Task: estimate the r²SCAN+U result for AlTaVO<sub>6</sub> [P4<sub>2</sub>nm].
Answer: average Bader volume of Al 3.2 Å3, average Bader volume of Ta 8.8 Å3, average Bader volume of V 6.9 Å3 and average Bader volume of O 12.0 Å3

Task: estimate the r2SCAN result for CoIr3 [P4/mmm].
Answer: average Bader volume of Co 9.7 Å3 and average Bader volume of Ir 14.7 Å3

Task: estimate the r2SCAN result for LiBiCdF<sub>6</sub> [P-31c].
Answer: average Bader volume of Li 3.0 Å3, average Bader volume of Bi 17.6 Å3, average Bader volume of Cd 14.3 Å3 and average Bader volume of F 15.4 Å3

Task: estimate the r2SCAN result for Sc<sub>7</sub>Ir<sub>2</sub>S<sub>2</sub> [Imm2].
Answer: average Bader volume of Sc 12.7 Å3, average Bader volume of Ir 36.0 Å3 and average Bader volume of S 26.1 Å3